With HSE, we obtain for scheelite-type OsRbO4 a calculated direct gap Eg^dir of 1.94 eV.

Calculations on ReTlOCl4 (C2/m) with r2SCAN+rVV10 yield an electron effective mass along [010] of 0.27 m₀, a me* (8° from [001]) of 15 m₀ and a me* at 8° from the (100) plane normal of 47 m₀.

With r2SCAN+rVV10, we obtain for YSe2S (Cmcm) a C_abs/V of a small sphere in water (400–700 nm) of 31 μm²/μm³ and a C_abs/V of a small sphere in water (700–1350 nm) of 0.74 μm²/μm³.

With r²SCAN, we obtain for GaCuZr (P6_3/mmc) a real permittivity ε′ at 633 nm of 3.6 and an imaginary dielectric function ε2(633 nm) of 24.

Calculations on WNd2C2 (P4_2/mnm) with r²SCAN yield a number of 5d electrons per neodymium atom in filled states of 2.2, an occupied Nd 5d band center relative to the Fermi level of -2.46 eV, a number of 5d electrons per tungsten atom in filled states of 4.6, an occupied W 5d band center relative to the Fermi level of -3.29 eV, a number of 2p electrons per carbon atom in filled states of 3.2 and an occupied C 2p band center relative to the Fermi level of -3.43 eV.

With r²SCAN, we obtain for SrNiPdIn5 (Imm2) a magnitude of e²qQ/h at the Ni site of 2.51 MHz, a highest Ni NQR frequency of 1.38 MHz, an EFG tensor eigenvalue Vzz for Pd of 1.33 ×10²¹ V/m², an asymmetry parameter of the electric field gradient at Pd of 0.96, a magnitude of e²qQ/h at the Pd site of 21.2 MHz and a highest Pd NQR frequency of 5.64 MHz.

Calculations on ZnH2P2O7 (C2/c) with HSE yield a calculated direct gap Eg^dir of 7.31 eV and a calculated band gap with SOC of 7.29 eV.

With HSE, we obtain for MnZnMg30O32 (P4/mmm) a calculated electronic band gap of 4.20 eV.

Calculations on PdNb2Se4S2 (C2/m) with r2SCAN+rVV10 yield an average net Bader charge per Pd atom of 0.11 e, an average net Bader charge per Nb atom of 1.79 e, an average net Bader charge per Se atom of -0.52 e and an average net Bader charge per S atom of -0.81 e.

Calculations on PuAl2Si2 (Imma) with r²SCAN yield a spectral width of the indefinite-permittivity range of 0.00 eV and a mean ε2 over 800–2500 nm (interband only, no Drude term) of 50.

Calculations on BiAsTe3 (P21/m) with r2SCAN+rVV10 yield a number of 6s electrons per bismuth atom in filled states of 2.0, a barycentre of the filled part of the Bi 6s band referenced to the valence band edge Ev of -10.82 eV, a number of 6p electrons per bismuth atom in filled states of 2.6, a barycentre of the filled part of the Bi 6p band referenced to the valence band edge Ev of -3.63 eV, a number of 4s electrons per arsenic atom in filled states of 1.9 and a barycentre of the filled part of the As 4s band referenced to the valence band edge Ev of -10.47 eV.

Calculations on In2AgRh (P4/mmm) with r²SCAN yield a Rh–In nearest-neighbor distance of 2.79 Å and an Ag–In nearest-neighbor distance of 2.96 Å.